DFT results

C12H9BrN2O (P-1); r²SCAN+rVV10; nearest neighbours (H–N): 1.02 Å; nearest neighbours (C–H): 1.08 Å; nearest neighbours (C–O): 1.23 Å; nearest neighbours (C–N): 1.33 Å; nearest neighbours (C–C): 1.38 Å; nearest neighbours (C–Br): 1.90 Å
Ca2RhGa12 (P4/mmm); r2SCAN; nearest neighbours (Ga–Ga): 2.44 Å; nearest neighbours (Rh–Ga): 2.53 Å; nearest neighbours (Ca–Ga): 3.16 Å
Ag5 Au4 Cu2 (P2/m); r2SCAN; nearest neighbours (Cu–Cu): 2.48 Å; nearest neighbours (Cu–Au): 2.62 Å; nearest neighbours (Cu–Ag): 2.74 Å; nearest neighbours (Ag–Au): 2.83 Å
Au1 Ge4 Te5 (I4/mmm); r²SCAN+rVV10; nearest neighbours (Au–Te): 2.92 Å; nearest neighbours (Ge–Te): 2.92 Å
Ag1 Cl9 K3 Ni2 (P-3m1); r²SCAN+U; nearest neighbours (Ni–Cl): 2.37 Å; nearest neighbours (Ag–Cl): 2.56 Å; nearest neighbours (K–Cl): 3.45 Å
NbN2F5 (Imm2); r²SCAN+rVV10; nearest neighbours (N–N): 1.09 Å; nearest neighbours (Nb–F): 1.86 Å
Co4 Ir3 Rh1 (C2/m); r2SCAN; nearest neighbours (Co–Co): 2.49 Å; nearest neighbours (Co–Ir): 2.55 Å; nearest neighbours (Rh–Ir): 2.62 Å
Ag2 Au5 Mg1 (I4/mmm); r2SCAN; nearest neighbours (Ag–Ag): 2.89 Å; nearest neighbours (Au–Au): 2.89 Å; nearest neighbours (Mg–Au): 2.89 Å